Compound, Space group, Functional, Shear modulus [GPa], Young's modulus [GPa]
trigonal Ga2ScLu3Sr9O18, P-3, DFT-r2SCAN, 65, 164